reaction Al(Me-amd)* → Al* + Me-amd* on Al-terminated NiAl(100), Me-amd: N,N'-dimethylacetamidinate by rev-vdW-DF2 (remark: this method missed its lab check) -> activation barrier relative to the adsorbed reactant 0.70 eV
H loss from SiH₃CH₃* to give SiH₂CH₃* and H* on the Si-terminated (111) facet of NiSi₂ already carrying 15.6 Ni adatoms per nm², cell cross-section 1.15 nm^2 by RPBE//rev-vdW-DF2 (remark: the top lies below the separated reactants or products) -> activation barrier relative to the adsorbed reactant 0.08 eV, reverse barrier height, E_b,rev, from products at infinite separation on the surface -0.01 eV, transition-state energy referenced to the vapor-phase reactant -0.78 eV
the reaction Hf(NH2)I3* → Hf(HI)(NH)I2* on Hf/N-terminated HfN(100) by rev-vdW-DF2 (remark: this method missed its lab check) -> activation barrier relative to the adsorbed reactant 2.85 eV
reaction Rh(Cp)* → Rh(cyclo[CCHCHCHCH])* + H* on Al/Rh-terminated RhAl(110) precovered with 2.0 Al(CH3) per nm², cell cross-section 1.01 nm^2 by optB88-vdW//rev-vdW-DF2 (remark: the same calculation in rev-vdW-DF2 missed its lab check on clean surfaces' barriers) -> activation barrier relative to the adsorbed reactant 1.24 eV, ΔΔE_TS (covered − clean, each vs. gas phase) -1.16 eV
SiH₃Cl* → SiH₃* + Cl* on Si-terminated tetragonal WSi₂(112) with 14.5 preadsorbed Si atoms/nm², cell cross-section 1.24 nm^2 by RPBE//rev-vdW-DF2 (remark: the surface itself rearranges; the layer rearranges into a lower form than its reference; an adsorbed state may be short-lived; the search may have missed a lower arrangement of the layer) -> activation barrier relative to the adsorbed reactant 0.59 eV
reaction HI* → H* + I* on Rh(111) precovered with 1.9 acac per nm², 1.57 nm² cell, acac: acetylacetonate by r²SCAN+rVV10//rev-vdW-DF2 (remark: the same calculation in rev-vdW-DF2 missed its lab check on clean surfaces' barriers; the saddle is mainly another motion than the bond's breaking; the slab's lower magnetic state isn't used) -> activation barrier relative to the adsorbed reactant 0.04 eV, reverse barrier height, E_b,rev, from products at infinite separation on the surface 2.28 eV
CH₂CHCH₂* → CH₂CHCH* + H* on Al-precovered Al/Ir-terminated IrAl(110) (3.9 Al/nm²), cell cross-section 1.02 nm^2 by rev-vdW-DF2 (remark: this method missed its lab check on clean surfaces' barriers; the barrier may be too high, as the path starts above the reactants' lowest state) -> activation barrier relative to the adsorbed reactant 1.08 eV, reverse barrier height, E_b,rev, from products at infinite separation on the surface 1.30 eV, ΔΔE_TS (covered − clean, each vs. gas phase) -0.19 eV
H abstraction from H₂O* forming OH* and H* on Mo(110) functionalized with 2.3 acac per nm², 1.75 nm² cell, acac: acetylacetonate by rev-vdW-DF2 (remark: this method missed its lab check on clean surfaces' barriers; the layer has a lower arrangement that the search missed; the barrier may be too high, as the path starts above the reactants' lowest state) -> activation barrier relative to the adsorbed reactant 0.68 eV
the reaction Ti(cyclo[CCHCHCHCH])* → Ti* + cyclo[CCHCHCHCH]* on N/Ti-terminated TiN(100) by r²SCAN+rVV10//rev-vdW-DF2 (remark: the same calculation in rev-vdW-DF2 missed its lab check) -> activation barrier relative to the adsorbed reactant 3.20 eV
decomposition of surface-bound Ti(C₆H₆) to Ti* and C₆H₆* on Si/Ti-terminated Ti₅Si₃ (0001) by rev-vdW-DF2 (remark: this method missed its lab check; the program warned about an electronic state) -> activation barrier relative to the adsorbed reactant 0.92 eV
the reaction Si2Cl6* → SiCl2SiCl3* + Cl* on Si-terminated tetragonal MoSi2(112) precovered with 6.5 Cl per nm², 1.24 nm² cell by rev-vdW-DF2 (remark: this method missed its lab check on clean surfaces' barriers; the surface itself rearranges; the saddle has no imaginary mode on a rigid slab; the layer rearranges into a higher form than its reference, and a lower one may exist; may include a further rebuilding of the surface; the barrier may be too low, as DFT didn't follow the whole path) -> activation barrier relative to the adsorbed reactant 1.81 eV
HI(ads) → H(ads) + I(ads) over Ir(111) at 7.8 nm⁻² CO precoverage, cell cross-section 1.03 nm^2 by r²SCAN+rVV10//rev-vdW-DF2 (remark: the same calculation in rev-vdW-DF2 missed its lab check on clean surfaces' barriers; the layer rearranges into a higher form than its reference, and a lower one may exist; an adsorbed state may be short-lived; the saddle is mainly another motion than the bond's breaking) -> activation barrier relative to the adsorbed reactant 0.03 eV
dissociation of adsorbed CH₂CCHC(CH₂)O into adsorbed CH₂C(O)CHCCH and H on the Al/Ru-terminated RuAl(110) surface by optB88-vdW//rev-vdW-DF2 (remark: the same calculation in rev-vdW-DF2 missed its lab check) -> activation barrier relative to the adsorbed reactant 0.27 eV
Si₃H₈* dissociation to SiH₃SiHSiH₃* + H* on the (101̄2) face of Si-terminated NbSi₂ carrying 7.8 CH₃O per nm², cell cross-section 1.53 nm^2 by r²SCAN+rVV10//rev-vdW-DF2 (remark: the same calculation in rev-vdW-DF2 missed its lab check on clean surfaces' barriers; the surface itself rearranges; an adsorbed state may be short-lived; it may split as it lands; the barrier may be too low, as DFT didn't follow the whole path) -> activation barrier relative to the adsorbed reactant 2.08 eV
the reaction Ru(PhEt)(chd)* → Ru(cyclo[CH2CHCHCHCHCH])(PhEt)* + H* on Ru(10-15) precovered with 11.8 H per nm², 1.69 nm² cell, PhEt: ethylbenzene, chd: 1,3-cyclohexadiene by optB88-vdW//rev-vdW-DF2 (remark: the same calculation in rev-vdW-DF2 missed its lab check on clean surfaces' barriers; an adsorbate's ring lies on the surface, and has nearly left its metal; the barrier may be too low, as DFT didn't follow the whole path) -> activation barrier relative to the adsorbed reactant 0.47 eV
reaction CH3CH(CH3)CH3* → CH3CH(CH2)CH3* + H* on Al-terminated γ-TiAl(110) precovered with 4.4 Al(CH3) per nm², cell cross-section 1.37 nm^2 by RPBE//rev-vdW-DF2 (remark: the reactant is unbound in this method, so this means little) -> activation barrier relative to the adsorbed reactant 2.20 eV
decomposition of adsorbed Cu(CH₃N(CH₂)CH₂CH(CH₃)O) to Cu* plus CH₃N(CH₂)CH₂CH(CH₃)O* on the θ-CuAl₂(101) surface terminated by Al and Cu by optB88-vdW//rev-vdW-DF2 (remark: the same calculation in rev-vdW-DF2 missed its lab check; the surface itself rearranges; an earlier saddle may be higher) -> activation barrier relative to the adsorbed reactant 0.60 eV
reaction Al(MeCp)I2* → Al(MeCp)I* + I* on Al-terminated D023-ZrAl3(110) by optB88-vdW//rev-vdW-DF2 (remark: the same calculation in rev-vdW-DF2 missed its lab check) -> activation barrier relative to the adsorbed reactant 0.10 eV, transition-state energy referenced to the vapor-phase reactant -2.41 eV
reaction Ni(tmeda)Cl2* → Ni(CH3N(CH2)CH2CH2N(CH3)CH3)Cl2* + H* on Ni/Si-terminated NiSi(111) precovered with 5.2 Cl per nm², 1.54 nm² cell, tmeda: tetramethylethylenediamine by rev-vdW-DF2 (remark: this method missed its lab check on clean surfaces' barriers; the layer rearranges into a higher form than its reference, and a lower one may exist; the search may have missed a lower arrangement of the layer) -> activation barrier relative to the adsorbed reactant 1.91 eV, transition-state energy referenced to the vapor-phase reactant 0.71 eV
Br loss from MoO₂Br₂* to give MoO₂Br* and Br* on the Si-terminated (110) facet of Mo₃Si already carrying 11.8 O adatoms per nm², cell cross-section 1.35 nm^2 by optB88-vdW//rev-vdW-DF2 (remark: the same calculation in rev-vdW-DF2 missed its lab check on clean surfaces' barriers; the surface itself rearranges; the layer rearranges into a higher form than its reference, and a lower one may exist; the layer has a lower arrangement that the search missed; the saddle has no imaginary mode on a rigid slab) -> activation barrier relative to the adsorbed reactant 0.29 eV
the reaction AlH(CH3)2* → Al(CH3)2* + H* on Al-terminated Al3Ta(110) precovered with 8.6 CH3 per nm², 1.4 nm² cell by rev-vdW-DF2 (remark: this method missed its lab check on clean surfaces' barriers; an adsorbed state may be short-lived; the layer has a lower arrangement that the search missed; the layer rearranges into a higher form than its reference, and a lower one may exist) -> activation barrier relative to the adsorbed reactant 1.45 eV
CH₂CH* → C₂H₂* + H* on Si-terminated ZrSi₂(021) (c < a < b) by r²SCAN+rVV10//rev-vdW-DF2 (remark: the same calculation in rev-vdW-DF2 missed its lab check) -> activation barrier relative to the adsorbed reactant 0.96 eV
reaction Al(Me-amd)(CH3)2* → Al(Me-amd)(CH3)* + CH3* on Al/Cu-terminated η2-CuAl(001) (axes b < c < a), Me-amd: N,N'-dimethylacetamidinate by RPBE//rev-vdW-DF2 -> activation barrier relative to the adsorbed reactant 0.13 eV, transition-state energy referenced to the vapor-phase reactant 0.04 eV
Ta(CH₃O)₅(NH₃)*-to-Ta(CH₃OH)(CH₃O)₄(NH₂)* step on an ε-TaN(101̄1) slab terminated by N atoms by r²SCAN+rVV10//rev-vdW-DF2 (remark: the same calculation in rev-vdW-DF2 missed its lab check; the barrier may be too low, as DFT didn't follow the whole path; a much lower path may exist) -> activation barrier relative to the adsorbed reactant 1.87 eV